Cd4 Hg1 S5 (space group Cm) / LDA (remark: doubtful: it includes the strain energy of another functional's geometry) / enthalpy of formation -0.58 eV/atom
SiO2 (space group C2/c) / SevenNet-0 (machine-learned potential) / enthalpy of formation -2.84 eV/atom; vs observed: SiO2 (phase not stated): formation enthalpy -217.7 kcal/mol (298 K, crystalline)